First-principles data

## Ti4RhAl3 [P1]
hybrid DFT (HSE06) results
volume: 15.8 Å3/atom

## Ba2CuO4 [I4/mmm]
SevenNet-l3i5 (machine-learned potential) results
volume: 15.6 Å3/atom